Computed values

| Compound | Symmetry | Functional | Result |
|---|---|---|---|
| Hf2SiO6 | #149 | r²SCAN | formation energy -3.33 eV/atom |
| BaRh2SiS6 | #12 | r²SCAN | volume 22.2 Å³/atom |
| V3O5F | #31 | r2SCAN+U | density 4.53 g/cm³; energy above competing phases -6 meV/atom |
| SrV4N4 | I4/m | r²SCAN | calculated band gap 0.00 eV |